Formula, Symmetry, System, Theory, Result
RbGeO, I4/mmm, -, DFT-LDA, electronic density of states near the Fermi level (within about 0.2 eV) 0.186 states/eV per atom
orthorhombic BaIrO₂, #63, under biaxial strain of +1% in the (010) plane, r2SCAN meta-GGA, electronic density of states near the Fermi level (within about 0.2 eV) 0.416 states/eV per atom; total energy per atom referenced to zero strain 1.849 meV per atom; mean in-plane stress (negative in compression) 1.659 GPa
W2Ru5Ni, Amm2, -, HSE06 hybrid DFT, electronic density of states near the Fermi level (within about 0.2 eV) 0.399 states/eV per atom; G_VRH 182.5 GPa; modulus of elasticity (Hill average) 464.4 GPa; polycrystalline Poisson's ratio ν (Hill average) 0.273; longitudinal wave speed c_L in a polycrystal 6.377 km/s; polycrystalline transverse sound velocity 3.566 km/s
DyAgCu4, F-43m, -, PBEsol+SOC, electronic density of states near the Fermi level (within about 0.2 eV) 1.466 states/eV per atom; largest on-site spin moment 4.607 μB; maximum absolute local orbital moment 2.749 μB
Zr2AuNiCu2In2, P-4m2, -, AM05, electronic density of states near the Fermi level (within about 0.2 eV) 0.239 states/eV per atom
orthorhombic Ti₄CN₃, #65, -1.6% [010] uniaxial strain, r2SCAN meta-GGA, electronic density of states near the Fermi level (within about 0.2 eV) 0.359 states/eV per atom; total energy per atom referenced to zero strain 4.403 meV per atom; uniaxial tensile stress (negative in compression) -8.921 GPa
tetragonal Zr₂Si (dizirconium silicide), #140, -, r2SCAN meta-GGA, electronic density of states near the Fermi level (within about 0.2 eV) 0.442 states/eV per atom
cubic W₃Ir, #223, -, DFT (PBEsol), electronic density of states near the Fermi level (within about 0.2 eV) 1.002 states/eV per atom; G_VRH 144.2 GPa; modulus of elasticity (Hill average) 379.3 GPa; elastic stiffness constant C11 653.3 GPa; elastic stiffness constant C12 184.9 GPa; elastic stiffness constant C44 103.2 GPa